## shorted capacitor of monoclinic (P21/c) Hf0.5Zr0.5O2 (001) between RuAl(110) electrodes, 8 cation planes thick, ordered alloy, clamped to the polar phase's lattice, twofold axis a along the polar phase's long axis, CsCl-type RuAl strained to fit the film, abrupt single-domain model, at the wider of its two interfaces
r²SCAN+rVV10 results
remark: not checked against measurements
density of atomic contacts across the interface between film-side O and electrode-side Al: 5.0 per nm²
min. contact length (film O to electrode Al): 1.81 angstrom
interatomic distance averaged over O(film)···Al(electrode) contacts: 1.87 angstrom
density of atomic contacts across the interface between film-side O and electrode-side Ru: 7.6 per nm²
min. contact length (film O to electrode Ru): 2.17 angstrom
interatomic distance averaged over O(film)···Ru(electrode) contacts: 2.25 angstrom